Crystal	Case	Method	Remark	Oxygen K-edge XAS onset (0.25 Mb cross-section threshold) [eV]	Normalized first moment of the O K-edge XAS spectrum over 528–548 eV [eV]	O K-edge XANES peak energy (peak 1 of 3) [eV]	Photon energy of O K-edge absorption peak 2 of 3 [eV]	Position of the 3rd of 3 oxygen K-edge X-ray absorption peaks [eV]
amorphous In-Ga oxide (In:Ga = 1:2)	O atom (neighbours Ga at 1.81 Å (which has 4 O), Ga at 1.87 Å (4 O), In at 2.20 Å (6 O)), defect-free, quenched sample 6, 1 eV broadening, energy scale calibrated to ZnO's measured peak	r²SCAN with a full core hole	such values missed their lab check; a learned potential made the glass	532.48	538.36	534.1	535.9	538.9
In-Ga-O in the amorphous phase (In:Ga at. ratio 1:1)	O atom (neighbours In at 2.06 Å (which has 5 O), In at 2.11 Å (5 O), In at 2.14 Å (6 O)), melt-quench model no. 8, without defects, 1 eV smearing, energy calibration from the experimental ZnO peak position	r²SCAN with a full core hole	such values missed their lab check; a learned potential made the glass	531.27	538.22	532.8	536.0	538.1